Computed values

When the reaction H* + H* → H2(g) (recombinative desorption) at two bonded surface atoms (Ga-H and N-H) on otherwise clean GaN(10-10) slab with a single Si atom in the nearest like top site that has no bond to the site (lateral cell area of 1.32 nm²) is calculated with r2SCAN+rVV10 (remark: not checked against measurements), the ΔE_rxn (separated products) is 1.94 eV, the reaction energy to the adsorbed products, before desorption is 1.76 eV and the energy required to desorb the gaseous product is 0.18 eV.

We ran r2SCAN+rVV10//rev-vdW-DF2 on CHCH2NH2(ads) → CCH2NH2(ads) + H(ads) on CoSi2(110) with mixed Co/Si termination (remark: not checked against measurements) and found that its reaction energy relative to isolated adsorbed species, without coadsorbate interactions is 0.64 eV.

We ran HSE06-D3(BJ)//r2SCAN+rVV10 on the reaction ZnEt2 → ZnEt* + Et* (dissociative adsorption) on bare WO3(001) in the monoclinic phase (lateral cell area of 1.08 nm²) (remark: not checked against measurements; charge probably enters the slab's conduction band, so it's sensitive to the k-mesh and method; its electronic state is in doubt) and found that its reaction energy ΔE, separated reactants → product, at the most favorable site found is -1.57 eV.

We ran RPBE//r2SCAN+rVV10 on the etch step *NiBr + *Br → NiBr2(g) (the Ni is an adatom, and takes Br from the terrace) on NiAl(110) with 4.3 Br per square nanometre adsorbed on its terrace (A = 0.92 nm² per surface cell) (remark: not checked against measurements; the open-shell product is less sure) and found that its reaction energy including product desorption is 1.66 eV and its product desorption energy from the most stable adsorption geometry found is 1.80 eV.

When the reaction Si-CH3 + HBr → Si-Br + CH4 of one molecule with one Si-CH3 bond in porous organosilicate glass (SiCOH) with a CH3:Si ratio of 2:3 (Si27C18O45H54 model) (scission of a representative 1.84 Å bond, with 3 O and 1 C around the attacked silicon and 3 H and 1 Si around the leaving carbon, whose other bonds lie 110°, 110° and 112° from it) is calculated with r2SCAN on r2SCAN+rVV10 geometries (remark: the same calculation in r2SCAN+rVV10 missed its lab check on reaction energies; the glass is a bond-switching model), the reaction energy ΔE (from the isolated molecule and bare glass, byproduct released as gas, negative if favorable) is -0.95 eV.

We ran r2SCAN+rVV10 on the etch step *OH + *OH → *O + H2O(g) (H2O forming from OH and a neighbouring OH; once the site has reacted with 2 HCl) on bare (110) surface of rutile SnO2 (1.29 nm² slab model) (remark: not checked against measurements; other bonds change too; sensitive to the slab's thickness; the initial surface may have a lower form) and found that its reaction energy (to the separated products, at the best site found) is 2.49 eV.

We ran HSE06-D3(BJ)//r2SCAN+rVV10 on the etch step (*Si)(*SiH)SiBr2 → the surface without it + SiBr2(g) (SiBr2 leaving; once the site has reacted with 1 HBr) on Si(110), with one H on each top Si atom (1.25 nm² cell) (remark: not checked against measurements) and found that its reaction energy to the adsorbed products, before desorption is 0.98 eV.

We ran optB88-vdW//rev-vdW-DF2 on the reaction SiH4* + Cl* → SiH3* + HCl* on Ni-terminated δ-Ni2Si(100) (axes b < a < c) precovered with 5.7 Cl per nm² (1.05 nm² cell) (remark: not checked against measurements; an adsorbed state may be short-lived) and found that its reaction energy relative to isolated adsorbed species, without coadsorbate interactions is 0.31 eV.

We ran optB88-vdW//rev-vdW-DF2 on the SiHCl3* → SiHCl2* + Cl* step on Ni/Si-terminated NiSi(111) carrying 1.3 preadsorbed N,N'-diisopropylacetamidinate (iPr-amd) ligands per nm² (1.54 nm² cell, iPr-amd: N,N'-diisopropylacetamidinate) (remark: not checked against measurements) and found that its reaction energy relative to isolated adsorbed species, without coadsorbate interactions is -1.28 eV.

We ran RPBE//r2SCAN+rVV10 on the reaction O-H* + O-SiH2(NEt2)* → (O)2SiH2* + HNEt2 (later ligand exchange; following O-H* + SiH2(NEt2)2 → O-SiH2(NEt2)* + HNEt2; the grafted Si is bonded to one O of the surface) on (101)-oriented alpha-cristobalite SiO2 with a silanol number of 4.9 OH/nm2 (all single silanols) (lateral cell size 1.63 nm²) (remark: not checked against measurements) and found that its reaction energy to the separated products is -0.48 eV, its reaction energy to the adsorbed products, before desorption is -0.05 eV and its ΔE_des (gaseous product) is -0.42 eV.

We ran optB88-vdW//rev-vdW-DF2 on the reaction Si3H8* → SiH3SiH2* + SiH3* on the Co/Si termination of CoSi(100) precovered by PF3 at 4.3 per nm² (lateral cell area: 1.17 nm²) (remark: not checked against measurements) and found that its reaction energy relative to isolated adsorbed species, without coadsorbate interactions is -0.32 eV.

When the reaction AlH2(acac)* → AlH(acac)* + H* on Al/Ru-terminated RuAl(110) (acac: acetylacetonate) is calculated with optB88-vdW//rev-vdW-DF2 (remark: this method puts whole depositions too far uphill), the reaction energy relative to isolated adsorbed species, without coadsorbate interactions is 0.09 eV.

When SiH2Cl2* dissociation to SiH2Cl* + Cl* on the (112) face of Si-terminated tetragonal WSi2 carrying 4.8 CH3 per nm² (lateral cell area: 1.24 nm²) is calculated with rev-vdW-DF2 (remark: not checked against measurements; the surface itself rearranges; the layer rearranges into a higher form than its reference, and a lower one may exist), the reaction energy relative to isolated adsorbed species, without coadsorbate interactions is 0.41 eV.

We ran r2SCAN+rVV10//rev-vdW-DF2 on the dissociation of Si3H8* into SiH3SiH2* and SiH3* on the Si-terminated Mo3Si(110) slab precovered by N(CH3)2 at 3.7 per nm² (lateral cell area: 1.35 nm²) (remark: not checked against measurements; the layer rearranges into a higher form than its reference, and a lower one may exist; an adsorbate has partly split; the search may have missed a lower arrangement of the layer) and found that its reaction energy relative to isolated adsorbed species, without coadsorbate interactions is -0.90 eV.

We ran rev-vdW-DF2 on the reaction Cu(hfac)(cod)* + O* → Cu(hfac)* + cyclo[CH(O)CH2CH2CHCHCH2CH2CH]* on Cu(111) (cod: 1,5-cyclooctadiene, hfac: hexafluoroacetylacetonate) (remark: this method puts whole depositions too far uphill) and found that its reaction energy relative to isolated adsorbed species, without coadsorbate interactions is 0.13 eV.

We ran RPBE//r2SCAN+rVV10 on the etch step (*Ge)GeH2Cl → *GeH + GeHCl(g) (GeHCl leaving) on Ge(111), with one H on each top Ge atom (1.25 nm² cell) (remark: r2SCAN+rVV10 missed its lab check on desorption) and found that its ΔE_rxn (to separated products) is 1.06 eV.

When the Langmuir–Hinshelwood step NH3* + I* → NH2* + HI* on the (321) surface of Mo precovered with 6.3 I per nm² (lateral cell area: 1.11 nm²) is calculated with optB88-vdW//rev-vdW-DF2 (remark: not checked against measurements; an adsorbed state may be short-lived), the reaction energy relative to isolated adsorbed species, without coadsorbate interactions is 1.18 eV.

We ran r2SCAN on r2SCAN+rVV10 geometries on the reaction La-O + H2 → La-H + H-O of one molecule with one La-O bond in La2O3 in non-crystalline form (minimum encountered when sampling such bonds) (remark: the same calculation in r2SCAN+rVV10 missed its lab check on reaction energies; a learned potential made the glass; the search is unsure in glasses with a metal; the attacked bond doesn't fully break) and found that its reaction energy ΔE referenced to the isolated molecule and the bare glass, negative if favorable is -0.70 eV.

We ran RPBE//rev-vdW-DF2 on the reaction CHCHCCH* + O* → CHCCHC* + OH* on the Ir(100) surface (remark: not checked against measurements) and found that its reaction energy relative to isolated adsorbed species, without coadsorbate interactions is 0.14 eV.

We ran r2SCAN+rVV10//rev-vdW-DF2 on the AlH(CH3)2* → Al(CH3)2* + H* step on a η2-CuAl(001) slab with Al/Cu termination, Miller indices referred to axes b < c < a (remark: this method puts whole depositions too far uphill) and found that its reaction energy relative to isolated adsorbed species, without coadsorbate interactions is 0.39 eV.

When the reaction Al(N(CH3)2)* → Al* + N(CH3)2* on Al/Rh-terminated RhAl(110) precovered with 5.9 P per nm² (lateral cell area: 1.01 nm²) is calculated with optB88-vdW//rev-vdW-DF2 (remark: this method puts whole depositions too far uphill; the surface itself rearranges), the reaction energy relative to isolated adsorbed species, without coadsorbate interactions is 1.04 eV.

When the reaction Si-O + HF → Si-F + H-O of one molecule with one Si-O bond in Na2Si2O5 in non-crystalline form (for one representative 1.67 Å Si–O bond, attacked Si coordinated by 4 O, leaving O by 2 Si, Si–O–Si angle 128°) is calculated with r2SCAN on r2SCAN+rVV10 geometries (remark: the same calculation in r2SCAN+rVV10 missed its lab check on reaction energies; a learned potential made the glass; other bonds change too; the search is unsure in glasses with a metal), the reaction energy ΔE referenced to the isolated molecule and the bare glass, negative if favorable is -0.25 eV.

We ran rev-vdW-DF2 on the reaction H2* → 2 H* on Al-terminated γ-TiAl(110) precovered with 4.4 N(CH3)2 per nm² (1.37 nm² cell) (remark: not checked against measurements) and found that its reaction energy relative to isolated adsorbed species, without coadsorbate interactions is -1.54 eV.

When the reaction NMe2* → NMe* + CH3* (ligand's decomposition on a metal; following HNMe2 → NMe2* + H) on bare Rh(111) (0.99 nm² cell) is calculated with RPBE//r2SCAN+rVV10 (remark: not checked against measurements; its electronic state is in doubt; r2SCAN+rVV10's magnetism here may be an artefact), the energy of the products relative to the reactants is -0.14 eV and the E_rxn to the product, at the best site located is -0.24 eV.